Computed values

Task: estimate the HSE06 hybrid DFT result for triclinic SnGe₂Si₂C in P1, #1.
Answer: energy of mixing ΔE_mix (reference states: Ge₃Si₂C and Sn₃Si₂C, both in space group Imm2) -4.174 meV per atom

Q: What does HSE06 hybrid DFT give for trigonal RbKLiRhH₆ in P3m1, #156?
A: The calculated band gap E_g is 4.58 eV.

Q: What does vdW-DF give for tetragonal La-Sc-Zn compound La₂ScZn in P4mm, #99?
A: The calculated band gap E_g is 0.00 eV.

Task: estimate the WC result for orthorhombic NaPtPS₂O₂ in Ima2, #46 (remark: doubtful: the cell and its end members may not have kept one structure).
Answer: energy of mixing ΔE_mix (reference states: NaPtPS₄ and NaPtPO₄, both in space group I4/mcm) 40.96 meV per atom

Task: estimate the HSE06+D3(BJ) result for Mo3S2SeTe3 in Cm (at 4 GPa).
Answer: calculated minimum direct band gap 1.424 eV

Task: estimate the PET-OMat-S (machine-learned potential) result for hexagonal vanadium gallium tin carbide V₄GaSnC₂ in P6̄m2, #187.
Answer: V/N 12.8 Å³ per atom

Q: What does GGA-PBEsol give for BeSe in P42/mnm?
A: The V/N is 17.7 Å³ per atom.

Task: estimate the MACE-MPA-0 (machine-learned potential) result for tetragonal sodium iron iodide NaFeI₄ in I4̄, #82 (remark: not the ground state; doubtful: it relaxed to a cell whose proportions differ from the given one's by over 8%; without LO-TO splitting).
Answer: highest optical phonon frequency at Γ 212 cm-1

Q: What does r2SCAN meta-GGA give for dreyerite (bismuth orthovanadate) (-1.6% (001) biaxial strain)?
A: The strain energy is 4.701 meV per atom and the average in-plane stress (tensile positive) is -3.411 GPa.

Q: What does optB88-vdW give for tetragonal Zr-V-Zn compound Zr₂VZn in P4/mmm, #123?
A: The calculated band gap E_g is 0.00 eV.

Task: estimate the SCAN result for Zr2C in P42/mnm.
Answer: electronic density of states near the Fermi level (within about 0.2 eV) 0.676 states/eV per atom

Task: estimate the r2SCAN meta-GGA result for monoclinic Zr₂TaNbO₈F₂ in P2, #3.
Answer: highest zone-center phonon frequency of the computed cell 906.4 cm-1 and energy of mixing ΔE_mix (reference states: ZrNbO₄F and ZrTaO₄F, both in space group P2221) 0.367 meV per atom

Q: What does HSE06 hybrid DFT give for LaLuScAu3 in I4/mmm?
A: The calculated band gap E_g is 0.00 eV.

Q: What does GGA-PBEsol give for AuCu3O2 in P2?
A: The directionally averaged hole effective mass (harmonic mean) is 0.260 mₑ, the polycrystalline shear modulus in the Voigt-Reuss-Hill approximation is 5.51 GPa, the modulus of elasticity (Hill average) is 16.29 GPa, the ν_H is 0.479 and the polycrystalline longitudinal sound velocity is 3.969 km s⁻¹.

Task: estimate the r2SCAN+rVV10 result for BaCu2Si2N in I4/mmm.
Answer: V/N 16.4 Å³ per atom

Q: What does r2SCAN meta-GGA give for rhombohedral lutetium copper oxide LuCuO₂ in R3̄m, #166?
A: The average electron effective mass is 0.68 mₑ.

Task: estimate the DFT-LDA result for orthorhombic Ta-Nb-Au compound TaNbAu₈ in Cmmm, #65.
Answer: V/N 16.7 Å³ per atom

Task: estimate the r2SCAN meta-GGA result for Ag4O3 in I41/amd.
Answer: V/N 16.1 Å³ per atom

Task: estimate the rVV10 result for rhombohedral Li₂CN₂ (lithium carbodiimide) in R3̄m, #166 (remark: doubtful: it includes the strain energy of another functional's geometry).
Answer: heat of formation -0.79 eV atom⁻¹

Q: What does GGA-PBEsol give for monoclinic palladium aluminum telluride PdAlTe₄ in C2/m, #12?
A: The V/N is 25.0 Å³ per atom.

Q: What does vdW-DF2 give for Zn2Co2N in P4/mmm?
A: The magnetic moment per atom is 0.26 μ_B/atom.

Q: What does DFT-LDA give for monoclinic indium aluminum gallium oxide In₂AlGaO₆ in Cm, #8?
A: The average electron effective mass is 0.26 mₑ.

Task: estimate the HSE06 hybrid DFT result for orthorhombic V-Pd-Cd compound VPd₂Cd in Cmmm, #65.
Answer: calculated band gap E_g 0.00 eV

Q: What does r2SCAN meta-GGA give for orthorhombic Ti-Mn compound Ti₃Mn in Immm, #71 (at a pressure of 4.5 GPa)?
A: The length of lattice vector a is 3.019 Å, the lattice constant b is 4.391 Å, the length of lattice vector c is 8.871 Å, the ρ is 5.606 g cm⁻³, the average nearest-neighbor distance ⟨d_NN⟩ is 2.487 Å and the shortest Ti nearest-neighbour distance is 2.428 Å.

Q: What does GAM give for scheelite-type LuVO4 in I41/a?
A: The direction-averaged optical dielectric constant is 4.954, the orientationally averaged refractive index in the long-wavelength limit is 2.226 and the optical anisotropy Δn (n_e − n_o) is -0.120.

Task: estimate the HSE06 hybrid DFT result for monoclinic calcium zirconium tin nitride Ca₂ZrSnN₄ in P2/m, #10 (at a pressure of 2 GPa).
Answer: calculated band gap E_g 2.18 eV

Q: What does rVV10 give for monoclinic titanium tin selenide TiSnSe₄ in C2/m, #12 (+2.4% (100) biaxial strain)?
A: The wavenumber of the lowest-lying optical phonon at the Brillouin zone centre (negative if imaginary) is -52.77 cm-1.

Task: estimate the r2SCAN meta-GGA result for CaBiTe3 in C2/m.
Answer: average Te-site bond length (first coordination sphere) 3.203 Å

Q: What does r2SCAN meta-GGA give for orthorhombic palladium boride Pd₂B in Pnnm, #58 (-2.4% (100) biaxial strain) (remark: without LO-TO splitting)?
A: The highest optical phonon frequency at Γ is 596 cm-1.

Q: What does DFT-LDA give for TaCuAl2 in P4/mmm (on the lattice of TaCuGa2)?
A: The electronic density of states near the Fermi level (within about 0.2 eV) is 0.252 states/eV per atom and the Fermi-surface average of v_F is 6.510 10⁵ m/s.

Q: What does r2SCAN+D4 give for Na2CdCl4 in Cmmm (on the lattice of Na2CdBr4) (remark: without LO-TO splitting)?
A: The highest optical phonon frequency at Γ is 208 cm-1.

Q: What does DFT-LDA give for rhombohedral Rh-Pt-Ni-Al compound Rh₂PtNiAl₄ in R3̄m, #166?
A: The electronic density of states near the Fermi level (within about 0.2 eV) is 0.559 states/eV per atom.